Calculated properties

At the DFT (r2SCAN) level, orthorhombic Lu2Sc2Ni2C5 (Pmm2) shows a net magnetic moment of 0.00 μB per atom.
According to HSEsol, α-BaZn2As2 has a net magnetic moment of 0.00 μB per atom.
At the DFT (r2SCAN) level, Tb2RuS4 (Pbam) (remark: 4f moments left out) shows a net magnetic moment of 0.00 μB per atom.
At the DFT (r2SCAN) level, tetragonal PbCdF4 (I41/amd) shows a net magnetic moment of 0.00 μB per atom.
According to DFT (r2SCAN), orthorhombic KNaO (Fddd) has a net magnetic moment of 0.00 μB per atom.
According to DFT (r2SCAN), Ra2CdH6 (Fm-3m) has a net magnetic moment of 0.00 μB per atom.
At the DFT (r2SCAN) level, Rh14B5 (Cm) shows a net magnetic moment of 0.20 μB per atom.
According to DFT (r2SCAN), monoclinic Sr4As4O5Se5 (C2) has a net magnetic moment of 0.00 μB per atom.